Crystal, Space group, Functional, Result
rhombohedral Sr₂CaPt₇B₂, R3̄m, DFT-r2SCAN, N(EF) with SOC 0.19 per eV per atom
monoclinic Y₄SnSeS₂, P2/m, DFT-r2SCAN, N(EF) with SOC 0.34 per eV per atom
LaAuSi3, P2/m, DFT-r2SCAN, N(EF) with SOC 0.23 per eV per atom
orthorhombic Nb₅Ir, Cmmm, DFT-r2SCAN, N(EF) with SOC 0.71 per eV per atom; spin-orbit-corrected cohesive energy E_coh 6.63 eV atom⁻¹
HfPd7Ga2, I4/mmm, DFT-r2SCAN, N(EF) with SOC 0.35 per eV per atom
orthorhombic Au₄Zn₂In, Cmcm, DFT-r2SCAN, N(EF) with SOC 0.26 per eV per atom
tetragonal Ca₂Pd₄SbAs₃, P4̄m2, DFT-r2SCAN, N(EF) with SOC 0.41 per eV per atom
Fe3Ir3Si2, R3m, DFT-r2SCAN, N(EF) with SOC 0.45 per eV per atom; spin-orbit-corrected cohesive energy E_coh 5.64 eV atom⁻¹
hexagonal Hf₃Ru₃SiP₂, P6̄2m, DFT-r2SCAN, N(EF) with SOC 0.45 per eV per atom; spin-orbit-corrected cohesive energy E_coh 6.45 eV atom⁻¹
monoclinic Mg₈GaSn₂, C2/m, DFT-r2SCAN, N(EF) with SOC 0.35 per eV per atom
W2Rh3Ir3, Pm, DFT-r2SCAN, N(EF) with SOC 0.64 per eV per atom; spin-orbit-corrected cohesive energy E_coh 6.60 eV atom⁻¹
orthorhombic CsHg₂, Imma, DFT-r2SCAN, N(EF) with SOC 0.64 per eV per atom